binary-encounter-Bethe (BEB) theory on Hartree-Fock orbitals with an ωB97M-V threshold run on gaseous GaClI2, name: chlorodiiodogallium (remark: not checked against measurements) finished: 70 eV total electron ionisation (EI) cross-section = 15.3 Å², 100 eV total electron ionisation (EI) cross-section = 14.3 Å², 200 eV total electron ionisation (EI) cross-section = 10.8 Å², 500 eV total electron ionisation (EI) cross-section = 6.19 Å², 1000 eV total electron ionisation (EI) cross-section = 3.76 Å²